According to hybrid DFT (HSE06), NiRuTaO$_{6}$ in Cmmm, orthorhombic has a largest atomic moment of 1.69 μB, a magnetisation of 0.12 T and a lead of parallel spins over the best other order of -75 meV per magnetic atom.

According to DFT (r2SCAN), VPd$_{2}$ in Immm, orthorhombic has a largest atomic moment of 1.56 μB, a magnetisation of 0.00 T, a size of the spin polarisation at Fermi level of 0.00 % and a lead of parallel spins over the best other order of -119 meV per magnetic atom.